DFT results

crystal	symmetry	method	C44 [GPa]	ν (Hill average)	polycrystalline longitudinal elastic wave velocity v$_l$ [km/s]	polycrystalline shear wave velocity [km/s]	Debye temperature from elastic wave velocities [K]
Hf$_4$NiGaN$_2$	P-6m2	PET-OMat-S (machine-learned potential)	93.53	0.277	4.792	2.662	358.1